Simulation summary

## formation of solid molybdenum from Mo(CH2CHCHCH2)3(g) and 3/2 NH3(g) with release of 21/4 C2H4(g) and 3/2 HCN(g)
ωB97M-V with measured sublimation enthalpies results
remark: this method missed its lab check
ΔrH(298 K): 1.51 eV

## reaction RuF5(g) + 9/2 SiHCl3(g) → RuSi(s) + 9/4 SiCl4(g) + 5/4 SiF4(g) + 9/2 HCl(g)
CCSD(T) with measured sublimation enthalpies and rev-vdW-DF2's formation energy of the solid results
ΔrH(298 K): -10.77 eV

## reaction 3 Al(CH3)3(g) + 1/2 [RhCl3]2(g) + 3/2 H2(g) → Rh(s) + 3 Al(CH3)2Cl(g) + 3 CH4(g)
ωB97M-V with measured sublimation enthalpies results
remark: this method missed its lab check
ΔrH(298 K): -7.96 eV

## reaction Ir(MeCp)(cod)(g) + 75/4 O2(g) → Ir(s) + 14 CO2(g) + 19/2 H2O(g), cod: 1,5-cyclooctadiene
ωB97M-V with measured sublimation enthalpies results
remark: this method missed its lab check
ΔrH(298 K): -80.86 eV

## the reaction Ru(C2H5)Cp(CO)2(g) + 2 HCHO(g) → Ru(s) + 7/2 C2H2(g) + 4 CO(g) + 7/2 H2(g)
ωB97M(2) with measured sublimation enthalpies results
remark: the same calculation in ωB97M-V missed its lab check
ΔrH(298 K): 8.88 eV

## reaction 2 NiCp2(g) + 3 SiH2Cl2(g) → Ni2Si(s) + 4 CpH(g) + 2 SiCl2(g) + 2 HCl(g)
ωB97M-V with measured sublimation enthalpies and rev-vdW-DF2's formation energy of the solid results
remark: this method missed its lab check
ΔrH(298 K): 1.17 eV

## reaction of gaseous TiBr4 with 7/6 Al(CH3)3(g) to give solid TiAl, 1/6 AlBr3(g) and 7/2 CH3Br(g)
ωB97M-V with measured sublimation enthalpies and rev-vdW-DF2's formation energy of the solid results
remark: this method missed its lab check
ΔrH(298 K): 3.13 eV

## reaction 3 Rh(C2H4)2Cp(g) + 2 Si2H6(g) → Rh3Si4(s) + 3 CpH(g) + 6 C2H4(g) + 9/2 H2(g)
CCSD(T) with measured sublimation enthalpies and rev-vdW-DF2's formation energy of the solid results
ΔrH(298 K): -5.74 eV

## reaction Co(CH2CHCH2)(CO)3(g) + Si2H6(g) → CoSi2(s) + CH3CHCH2(g) + 3 CO(g) + 5/2 H2(g)
ωB97M(2) with measured sublimation enthalpies and rev-vdW-DF2's formation energy of the solid results
remark: the same calculation in ωB97M-V missed its lab check
ΔrH(298 K): 1.34 eV

## reaction Ni(tmeda)Cl2(g) + 5 SiH2I2(g) → NiSi2(s) + tmeda(g) + 1/2 SiCl4(g) + 5/2 SiI4(g) + 5 H2(g), tmeda: tetramethylethylenediamine
ωB97M(2) with measured sublimation enthalpies and rev-vdW-DF2's formation energy of the solid results
remark: the same calculation in ωB97M-V missed its lab check
ΔrH(298 K): -1.49 eV

## reaction Pt(acac)2(g) + SiH4(g) → PtSi(s) + 2 CH3C(O)CHCCH2(g) + H2(g) + 2 H2O(g), acac: acetylacetonate
ωB97M-V with measured sublimation enthalpies and rev-vdW-DF2's formation energy of the solid results
remark: this method missed its lab check
ΔrH(298 K): 0.04 eV

## the reaction 3 MoH2Cp2(g) + SiH3CH3(g) → Mo3Si(s) + 31/5 CpH(g) + 12/5 H2(g)
ωB97M-V with measured sublimation enthalpies and rev-vdW-DF2's formation energy of the solid results
remark: this method missed its lab check
ΔrH(298 K): -1.63 eV